First-principles data

Pb3ZrTi2O9 [Pmm2], neutral Pb vacancy (site 2 of 2), 30-atom cell / PBE / mean outward shift of the defect site's first shell of neighbours 0.168 Å / largest shift of a host atom 0.599 Å